Calculated properties

BeNi(110) in Pm-3m, 9.1 Å slab; DFT (LDA); density of states within about 0.2 eV of the Fermi energy: 0.417 states/eV per atom
MnCr2O4 in F-43m, Ge substituting for Cr, 1 in 8; DFT-PBEsol; total magnetic moment per cell: 20.06 μB; maximum site-projected spin moment: 3.753 μB
Cd2HgSeTe2 in P3m1, (11-20) surface, 9.0 Å film; PET-MAD-S 1.6 (machine-learned potential); γ_surf: 0.2 J m⁻²
ordered InP0.75As0.25 in R3m, neutral In antisite on the P site (site 1 of 3), 32-atom simulation cell; DFT-r2SCAN (remark: doubtful); total magnetic moment per cell: 0.222 μB; maximum site-projected spin moment: 0.033 μB
InGa5N6 in P1, neutral Ga vacancy (site 4 of 5), 24-atom supercell, elemental reference states; DFT-PBEsol (remark: doubtful: it relaxed to a cell whose proportions differ from the given one's by over 8%); defect formation energy: 7.4 eV
ScAlIn2O6 in R3; DFT-PBE; cell volume per atom: 12 Å³ per atom
AgAu(101) in P4/mmm, 11.7 Å slab; DFT-r2SCAN; density of states within about 0.2 eV of the Fermi energy: 0.264 states/eV per atom
monoclinic HfO2 in P21/c, (001) surface, 13.1 Å film; HSE06@PBE; electron affinity (EA): 2.8 eV [measured: HfO2 (phase not stated): electron affinity = 2.7 eV]